Simulation summary

r²SCAN on HSE06 geometries predicts that Si substituting for Hf adjacent to Sc substituting for Hf in monoclinic HfO<sub>2</sub> (space group P2<sub>1</sub>/c) (charge -2, spin 1/2, about C1 symmetry, nucleus: O with 1 Si at 1.68 Å and 2 Hf at 2.11 to 2.19 Å, 1.68 Å from the atom with the most spin) has a nuclear quadrupole coupling constant of ¹⁷O of -3.10 MHz and a net unpaired spin inside the atomic Voronoi polyhedron of 0.051 electrons.

r²SCAN on HSE06 geometries predicts that an O interstitial adjacent to Ti substituting for Ga in β-Ga<sub>2</sub>O<sub>3</sub> (space group C2/m) (charge 0, spin 1/2, on the Ga site with 6 O at a mean 2.00 Å, about C1 symmetry, nucleus: O with 3 Ga at 1.81 to 1.96 Å, 4.35 Å from the atom with the most spin) (remark: this charge is never the stable one) has a nuclear quadrupole coupling constant of ¹⁷O of 6.25 MHz and a net unpaired spin inside the atomic Voronoi polyhedron of 0.034 electrons.

r²SCAN on HSE06 geometries predicts that N substituting for O adjacent to Ga substituting for Hf in ordered Hf<sub>0.5</sub>Zr<sub>0.5</sub>O<sub>2</sub> (space group Pc) (polar orthorhombic phase, Hf and Zr in alternate (001) planes, charge +3, spin 1/2, on the O site with 1 Hf and 2 Zr at a mean 2.11 Å, about C1 symmetry, nucleus: O with 1 N at 1.35 Å, 1 Hf at 2.16 Å and 1 Zr at 2.36 Å, 1.35 Å from the atom with the most spin) has a nuclear quadrupole coupling constant of ¹⁷O of -12.8 MHz and a net unpaired spin inside the atomic Voronoi polyhedron of 0.116 electrons.

DD-PBE0 on HSE06 geometries predicts that a Na interstitial defect adjacent to Ge substituting for Si in alpha-quartz SiO<sub>2</sub> (space group P3<sub>2</sub>21) (charge 0, spin 1/2, about C1 symmetry, nucleus: O with 1 Si at 1.59 Å and 1 Ge at 1.82 Å, 1.82 Å from the atom with the most spin) (remark: this charge is never the stable one; the sign means little, as η is near 1) has a nuclear quadrupole coupling constant of ¹⁷O of -4.48 MHz.

r²SCAN on HSE06 geometries gives C on O's site next to Si on Zr's site in monoclinic ZrO2 (space group P21/c) (charge +1, spin 1/2, on the O site with 4 Zr at a mean 2.21 Å, about C1 symmetry, nucleus: O with 1 C at 1.43 Å and 3 Zr at 2.14 to 2.41 Å, 1.43 Å from the atom with the most spin) (remark: this charge is never the stable one) a nuclear quadrupole coupling constant of ¹⁷O of -7.15 MHz and a net unpaired spin inside the atomic Voronoi polyhedron of 0.113 electrons.

r²SCAN on HSE06 geometries predicts that an O interstitial adjacent to Ga substituting for Al in alpha-Al<sub>2</sub>O<sub>3</sub> (charge +1, spin 1/2, about C1 symmetry, nucleus: O with 3 Al at 1.87 to 1.99 Å and 1 Ga at 1.90 Å, 2.36 Å from the atom with the most spin) has a nuclear quadrupole coupling constant of ¹⁷O of -2.64 MHz and a net unpaired spin inside the atomic Voronoi polyhedron of 0.038 electrons.

DD-PBE0 on HSE06 geometries gives Co substituting for Ti in anatase (TiO<sub>2</sub>) (charge +2, spin 3/2, about C1 symmetry, nucleus: O with 3 Ti at 1.91 to 2.00 Å, 4.21 Å from the atom with the most spin, mean of 2 alike) (remark: a lower, rearranged state exists; the sign means little, as η is near 1) a nuclear quadrupole coupling constant of ¹⁷O of -1.08 MHz.

PBEsol on HSE06 geometries gives Co substituting for Hf in hafnon (HfSiO<sub>4</sub>) (charge -1, spin 2, about C2v symmetry, nucleus: O with 1 Si at 1.63 Å, 1 Co at 2.03 Å and 1 Hf at 2.23 Å, 2.03 Å from the atom with the most spin, mean of 2 alike) (remark: the sign means little, as η is near 1) a nuclear quadrupole coupling constant of ¹⁷O of 2.55 MHz.

r²SCAN on HSE06 geometries gives a H interstitial defect adjacent to Ge substituting for Y in bixbyite Y<sub>2</sub>O<sub>3</sub> (charge +1, spin 1/2, on the Y site with 6 O at a mean 2.28 Å, about C1 symmetry, nucleus: O with 1 Ge at 1.82 Å and 3 Y at 2.32 to 2.47 Å, 1.82 Å from the atom with the most spin) (remark: this charge is never the stable one) a nuclear quadrupole coupling constant of ¹⁷O of -4.62 MHz and a net unpaired spin inside the atomic Voronoi polyhedron of 0.082 electrons.

r²SCAN on HSE06 geometries predicts that P substituting for Si adjacent to P substituting for Si in zircon (ZrSiO<sub>4</sub>) (charge +1, spin 1/2, about Cs symmetry, nucleus: O with 1 Si at 1.61 Å and 2 Zr at 2.18 to 2.21 Å, 2.18 Å from the atom with the most spin) (remark: this charge is never the stable one; the sign means little, as η is near 1) has a nuclear quadrupole coupling constant of ¹⁷O of 2.47 MHz.